Task: estimate the hybrid DFT (HSE06) result for the (100) face of CoPt2Ni4 intermetallic in C2/m (8.4 Å film).
Answer: calculated Eg 0.00 eV

Q: What does hybrid DFT (HSE06) give for the (010) face of VMo3 intermetallic in Immm (6.5 Å film)?
A: The calculated Eg is 0.00 eV.